We ran r2SCAN on CdCaC2O6 (P2_1/c, monoclinic) and found that its mean Ca–neighbor distance (6 nearest neighbors) is 2.361 angstrom and its mean Cd–neighbor distance (6 nearest neighbors) is 2.323 angstrom. We ran r2SCAN on Cd4CaSrSb4 (C2/m, monoclinic) and found that its mean Ca–neighbor distance (6 nearest neighbors) is 3.303 angstrom and its mean Sr–neighbor distance (6 nearest neighbors) is 3.342 angstrom.